| Crystal | Symmetry | Method | Density of states within about 0.4 eV of the Fermi level [states/eV per atom] |
|---|---|---|---|
| VTiHfN₃ | P3̄m1, trigonal | PBEsol | 0.518 |